Calculated properties

We ran r2SCAN on a Zn atom (bonded to 4 O; to 5 O without the defect; 2.60 Å from the defect) at interstitial H (charge -1; as a hydroxyl; nearest metals In at 2.6 Å, Zn at 2.6 Å, Ga at 3.0 Å, Ga at 3.0 Å and Ga at 3.1 Å) in low-density amorphous InGaZnO<sub>4</sub> (5.24 g/cm³) (remark: not checked against measurements; a learned potential made the glass; metals trap two of the electrons, and in HSE06 such forms are almost never as stable as charge +1; without the cell's charged background, about 0.2 eV higher per unit of positive charge; with the core hole its sign may differ) and found that its initial-state Zn 1s binding-energy shift (relative to its element's mean in the defect-free film) is -0.16 eV and its initial-state Zn 1s binding-energy shift (relative to the same atom without the defect) is 0.29 eV.